First-principles data

Within r²SCAN, NiLaBN [No. 129] is found to have a reflectance at 450 nm of 39 %, a reflectance at 550 nm of 36 %, a reflectance at 633 nm of 32 % and a reflectance at 650 nm of 29 %.